Computed values

| crystal | space group | system | method | result |
|---|---|---|---|---|
| Ir2PdSi2(100) surface | #127 | 10.5 Å thick | DFT-PBEsol | density of states N(E) averaged over approximately EF ± 0.2 eV 0.479 states/eV per atom |
| KHfO3 | #15 | - | DFT (r2SCAN) | mean atomic volume 16 Å^3/atom |